DFT-r2SCAN run on CdZn₃S₄ (110) surface (space group P-43m, cubic), top layer CdZnS₂, then S and, on the other side, top layer S, then 2 Zn finished: surface energy γ̄ (mean of top and bottom surfaces) = 0.51 J m⁻², isotropic part of the mean tensile surface stress = 0.2 N/m
DFT-HSE06 run on ZrSiO₄ (space group I4₁/amd, tetragonal), P on the Si site complexed with P on the Si site (P_Si–P_Si) finished: metastable (−1/−2) level relative to the valence band maximum = 5.59 eV, metastable (−1/−2) level's depth below the conduction band minimum = 0.86 eV, metastable (−2/−3) level relative to the valence band maximum = 6.25 eV, metastable (−2/−3) level's depth below the conduction band minimum = 0.20 eV
r2SCAN+U run on Ni₀.₆₂₅Cu₀.₃₇₅WO₄ (space group P2/c, monoclinic), random substitutional alloy finished: E_f = -1.86 eV/atom
r2SCAN+U+rVV10 run on Mg₃MnI₈ (space group R-3m, rhombohedral) finished: exfoliation energy = 12.0 meV/Å², exfoliation energy E_exf = 60 meV atom⁻¹, single-layer ionization energy (IE) = 6.40 eV
DFT-HSE06 run on Ca₄Ta₂O₉ (space group P2₁/c, monoclinic), vacancy on the Ta sublattice (V_Ta), site multiplicity 4, Wyckoff letter e, coordinates 0.17 0.51 0.34 finished: (−3/−5) level relative to the valence band maximum = 3.19 eV, (−3/−5) level's depth below the conduction band minimum = 2.38 eV
DFT-r2SCAN run on KEr(SO₄)₂ (010) surface (space group P2₁/c, monoclinic), top layer O, then K, from the bulk band edges (remark: 4f levels left out) finished: electron affinity (EA) = 0.35 eV
DFT-HSE06 run on TlNO₃-III (011) surface, top layer O, then N and O, from the bulk band edges finished: electron affinity (EA) = 2.96 eV
r2SCAN+rVV10 with HSE06 band edges run on ScInS₃ (space group Cmc2₁, orthorhombic), Mg on the Sc site (Mg_Sc) finished: number of unpaired electrons in the +1 charge state = 0.00, number of unpaired electrons in the 0 charge state = 1, number of unpaired electrons in the -1 charge state = 0.00